Formula  Space group  System  Method  Remark  Result
reaction CF3CH2CHF2(g) → CHF2CHCF3(g) + H(g)  -  parent molecule: 1,1,1,3,3-pentafluoropropane  r2SCAN-D4//ωB97X-D3(BJ)  not checked against measurements  bond cleavage energy at 0 K 4.20 eV
gaseous GeH2(OMe)2  -  name: dimethoxygermane  B2GP-PLYP-D3(BJ)//ωB97X-D3(BJ)  not checked against measurements  vertical ionization energy 10.25 eV; AIE 9.57 eV
1T-hafnium disulphide  P-3m1, no. 164  point defect Si_Hf  DFT-HSE06  this charge state isn't settled  d_min(Si–S), q = +2 2.13 Å; silicon displacement from the lattice site in the +2 charge state 0.71 Å; d_min(Si–S), q = 0 2.33 Å; silicon displacement from the lattice site in the 0 charge state 0.00 Å; d_min(Si–S), q = -1 2.36 Å; silicon displacement from the lattice site in the -1 charge state 0.01 Å
bare Co(0001) slab  -  MoO2Cl2 adsorbed, 0.84 nm² cell  r2SCAN+rVV10  -  shortest distance from the molecule's Mo to the surface's Co 2.36 Å; shortest distance from the molecule's O to the surface's Co 1.97 Å; shortest distance from the molecule's Cl to the surface's Co 2.37 Å; largest Mo-Cl bond stretch on adsorption 18 %; q_Bader of the adsorbed molecule -1.24 e
surface dissociation step AlClI* + * → AlCl* + I* on Al/Co-terminated CoAl(110)  -  -  RPBE//rev-vdW-DF2  this method puts whole depositions too far uphill; a bond is so stretched that an adsorbate may be little more than its pieces  reaction energy for separately adsorbed reactants and products -0.20 eV
initially bare TiN(100), after adsorbing 8.4 F per nm²  -  0.71 nm² cell  r2SCAN+rVV10  from a provisional projection  mean ICOHP of the intact Ti–N back bonds before modification, for surface Ti bonded to 1 F of the added atoms -3.52 eV; post-modification mean ICOHP of surviving back bonds to N at surface Ti bonded to 1 added F -2.92 eV
zinc(II) oxide  -  N_O-Cu_Zn, charge 0, spin 1, about C1 symmetry, nucleus: O with 3 Zn at 1.96 to 1.97 Å and 1 Cu at 2.02 Å, 2.02 Å from the atom with the most spin, mean of 2 alike  PBEsol on HSE06 geometries  -  Fermi contact hyperfine coupling a_iso of ¹⁷O -7.67 MHz; uniaxial hyperfine constant b of the oxygen-17 nucleus (A∥ = a + 2b) -5.40 MHz; eQV_zz/h at the ¹⁷O nucleus -0.59 MHz; spin density integrated over the atom's Voronoi cell 0.076 electrons
β-gallium(III) oxide  -  point defect C_i, net spin 0 μB at charge +2 and 1 μB at charge +1  HISS  one charge is never the lowest (negative U); the host also self-traps holes; from an extrapolated curve; such barriers missed their lab check, and real ones can be far lower  Marcus hole-capture barrier, q = +1 1.32 eV